First-principles data

With r²SCAN, we obtain for Nb2Ru (space group I4/mmm) a modulus of elasticity in shear of 63.8 GPa and a Young's modulus (Y) of 175 GPa.